Calculated properties

Compound & Symmetry & Functional & Absorption of a small sphere in water (400 to 700 nm) [μm²/μm³] & Absorption of a small sphere in water (700 to 1350 nm) [μm²/μm³] \\
\hline
Y2MgIr5B2 & P4/mbm & r²SCAN & 14 & 5.0 \\
tetragonal WPd5Ag2 & I4/mmm & r²SCAN & 10 & 2.8 \\
tetragonal YAu2ZnGa & I-4m2 & r²SCAN & 21 & 5.1 \\
rhombohedral BaPd4In2Sn & R-3m & r²SCAN & 30 & 4.8 \\
rhombohedral Ni3Ga2Al2 & R-3m & r²SCAN & 22 & 5.5 \\
tetragonal SrLaY2Ru & P4/mmm & r²SCAN & 16 & 7.1 \\
tetragonal Y2Pt3ZnSi4 & P-4m2 & r²SCAN & 17 & 8.5 \\
tetragonal ScZr2Mn & I4/mmm & r²SCAN & 17 & 4.3 \\